Computed values

We ran DFT-HSE06 on TaRu2Pt (I-4m2) and found that its lowest zone-centre optic mode frequency (negative when imaginary) is 132.5 1/cm.